Calculated properties

K2CuIrH6 (P-3m1), neutral Cu vacancy, 60-atom cell, from the pure elements | DFT-PBEsol (remark: doubtful: the cell's symmetry or starting geometry may have kept it from a lower structure) | defect formation energy: 1.08 eV
Mg₂MnCl₆ (#12) | rVV10 | shear modulus (Hill average): 12.83 GPa | Young's modulus (Hill average): 32.87 GPa | largest spin moment on one atom: 4.481 μB | Poisson's ratio (Hill average): 0.281
BaCaBiBr (#166), (101̄1) facet, thickness t = 4.5 Å | HISS | calculated smallest direct gap: 2.306 eV
Mg3Zr4 (I4/mmm) | EAM (force field) | elastic constant C44: 45.73 GPa | Poisson's ratio (Hill average): 0.340 | longitudinal speed of sound in a polycrystal: 5.036 km/s | transverse speed of sound in a polycrystal: 2.482 km/s | elastic Debye temperature: 294.6 K
MgCd4S5 (I-4), Te substituting for S (next to 3 Cd and 1 Mg), 5% Te | LC-ωPBE | calculated widest gap near the Fermi level: 7.158 eV | calculated gap between filled and empty levels: 7.158 eV
SnGe (P-4m2), Mn substituting for Sn (site 1 of 2), 1 in 16 | DFT-PBEsol | substitution energy: 1.56 eV
Hf2Ta5C7 (R-3m) | HSEsol | density of states within about 0.4 eV of the Fermi level: 0.222 states/eV per atom
Cu₂MgSnSTe₃ (#8) | DFT-PBEsol | volume: 26.8 Å³ per atom